Calculated properties

- HfSSe, two-dimensional crystal: HSEsol computed smallest direct gap 1.307 eV
- monoclinic Ba4FeNiO8 [Pc]: GGA-PBE lattice constant a 6.124 Å, lattice constant b 7.709 Å, lattice constant c 11.52 Å, density 5.479 g/cm³, mean distance to the nearest neighbour 2.040 Å, β of the conventional cell 118.0 °
- rhombohedral CdZnAsI [R3m]: r²SCAN (remark: doubtful: it includes the strain energy of another functional's geometry) formation energy -0.36 eV per atom
- cubic Sr3GeSe4 [Pm-3m]: revPBE volume 30.4 Å³ per atom
- defect chalcopyrite ZnIn2Te4, under 6 GPa pressure: GGA-PBEsol hole mass (harmonic mean over directions) 0.143 m_e
- trigonal CdHgSTe [P3m1], uniaxial [0001] strain of +0.5%: PBEsol+D3 lowest optical phonon at the zone centre (negative if imaginary) 14.79 cm⁻¹
- magnesite (MgCO3) [R-3c]: GGA-PBE static dielectric constant 7.0; vs observed: static permittivity 8.1 (291 K, at 0.2 MHz)
- monoclinic ordered In0.5Ga0.5N [Cm], -1.5% axial strain along [010] at fixed cross-section: GGA-PBEsol (remark: doubtful: the gap is so narrow that the bands may be inverted) electron effective mass 0.06 electron masses
- trigonal ordered In0.5Ga0.5As [P3m1], under 6 GPa pressure: GGA-PBE volume 24.3 Å³ per atom
- orthorhombic AgBiS2 [Amm2]: PET-OMat-S (machine-learned potential) formation energy -0.14 eV per atom; vs observed: AgBiS2 (phase not stated): formation enthalpy -118.6 kJ/mol (298 K, EMF)
- PbCd2SSe2 [P-3m1], +3.6% biaxial strain in the (0001) plane: WC energy relative to the unstrained cell 17.43 meV/atom, mean in-plane stress, positive in tension 3.191 GPa
- tetragonal ordered Cd0.5Hg0.5Te [P4/mmm]: r2SCAN+rVV10 elastic Debye temperature 181.4 K
- cubic Li2CuSb [F-43m]: GGA-PBEsol computed band gap 0.47 eV
- cubic HfO2 [Fm-3m]: LDA hole mass (harmonic mean over directions) 0.713 m_e
- RhCo [Pm-3m]: PW91 magnetic moment 1.54 μB per atom
- orthorhombic FeRh4SnGe2 [Pbam]: GGA-PBE largest spin moment on one atom 2.710 μB
- orthorhombic perovskite KNbO3, shear strain of +1.5% between the [001] and [010] directions: revPBE energy relative to the unstrained cell 0.021 meV/atom, shear stress 0.056 GPa
- trigonal Ti2Ta3Nb3C4 [P3m1]: GGA-PBEsol volume 13.5 Å³ per atom
- orthorhombic GaB5N3P3 [Amm2]: rVV10 density of states within about 0.4 eV of the Fermi level 0.313 states/eV per atom
- orthorhombic Sn2BiTaO6 [Pmm2]: rVV10 volume 17.0 Å³ per atom
- tetragonal BaYCuCoO5 [P4mm], +3% axial strain along [100] at fixed cross-section: GGA-PBEsol (remark: doubtful: a control may not isolate what it is meant to, or may not be quite as described) density of states within about 0.2 eV of the Fermi level 0.454 states/eV per atom, spin polarisation near the Fermi level -36.54 %, largest spin moment on one atom 0.315 μB, energy relative to the unstrained cell 12.01 meV/atom, uniaxial stress, positive in tension 7.883 GPa
- triclinic Pb4AsTe2Br [P1], ordered, space group P1: PET-OMAD-S (machine-learned potential) volume 31.7 Å³ per atom
- InGaPAs [P3m1], +2.25% uniaxial strain along [0001]: GGA-PBE (remark: without LO-TO splitting) highest zone-center phonon 314 cm⁻¹
- CoNbS4, two-dimensional crystal: HSE (remark: doubtful: the step to a band edge, which was taken from another method's bands, may not hold here) electron affinity 4.98 eV